First-principles data

According to DFT-PBEsol, orthorhombic Al4N3As (space group Pmm2, orthorhombic) has a softest optical mode frequency at q = 0 (negative if unstable) of 126.2 cm-1.

At the DFT-PBEsol level, cubic Ba2SrSO6 (space group Fm-3m, cubic) (under 3 GPa) shows a softest optical mode frequency at q = 0 (negative if unstable) of 118.3 cm-1, an orientationally averaged electronic relative permittivity ε_r,∞ of 4.210, a directionally averaged long-wavelength refractive index of 2.052 and a linear birefringence (e-ray index minus o-ray index) of 0.000.

At the DFT-HSE06 level, Na2InAlSe4 (space group I-4) shows a softest optical mode frequency at q = 0 (negative if unstable) of 56.42 cm-1.

According to MACE-MPA-0 (machine-learned potential), orthorhombic aluminum sulfide (Al2S3) (space group Pbcn, orthorhombic) has a softest optical mode frequency at q = 0 (negative if unstable) of 107.1 cm-1.

According to DFT-PBEsol, Rh2As (space group Fm-3m) has a softest optical mode frequency at q = 0 (negative if unstable) of 223.0 cm-1, an electron-phonon coupling strength λ of 0.158 and an electron MFP at room temperature of 23.65 nm.

At the optB88-vdW level, monoclinic SrPb2O2I2 (space group C2/m, monoclinic) shows a softest optical mode frequency at q = 0 (negative if unstable) of 33.42 cm-1.

At the DFT-r2SCAN level, tetragonal ordered In0.4Ga0.6N (space group I-4m2, tetragonal) shows a softest optical mode frequency at q = 0 (negative if unstable) of 87.41 cm-1, an average lattice thermal conductivity at room temperature of 76.79 W m⁻¹ K⁻¹, a κ_L (⊥ c, 300 K) of 91.18 W m⁻¹ K⁻¹ and a mean κ_lat of the monoisotopic crystal at room temperature of 84.05 W m⁻¹ K⁻¹.

At the DFT-r2SCAN level, Heusler LiPd2Si shows a softest optical mode frequency at q = 0 (negative if unstable) of 140.8 cm-1.

Measurements on unstrained Ga2O3 (β, C2/m) find a thermal conductivity of 21 W/(m K). According to DFT-r2SCAN, beta-gallium oxide (ε_[010] = -1%, uniaxial) has a softest optical mode frequency at q = 0 (negative if unstable) of 111.8 cm-1, an average lattice thermal conductivity at room temperature of 19.39 W m⁻¹ K⁻¹ and a mean κ_lat of the monoisotopic crystal at room temperature of 19.60 W m⁻¹ K⁻¹.

At the DFT-r2SCAN level, tetragonal AgCu5 (space group P4/mmm, tetragonal) (ε_[110] = +1.5%, uniaxial) shows a softest optical mode frequency at q = 0 (negative if unstable) of 80.64 cm-1.

At the DFT-HSE06 level, tetragonal LaHfCu2 (space group P4/mmm, tetragonal) (same cell size and shape as LaHfRh2) shows a softest optical mode frequency at q = 0 (negative if unstable) of 67.73 cm-1.

According to DFT-HSE06, Cd2Ge (space group Fm-3m) has a softest optical mode frequency at q = 0 (negative if unstable) of 98.76 cm-1.